First-principles data

Q: What does r2SCAN give for S segregant at the Ta-terminated Mo(110)/WC-type TaN(0001) coincidence interface (preferred site, area per solute 1.05 nm², surface cell ratio 15:14, relative rotation 0.4°, residual TaN strain 1.4% / -0.7%) (remark: an idealized interface, with no sites tried inside the TaN)?
A: The d_min(S-Mo) at the S solute is 2.47 Å, the d_min(S-Ta) at the S solute is 2.56 Å, the Bader charge of the S solute is -1.21 e and the volume of the Voronoi polyhedron around the S solute is 15.9 Å³.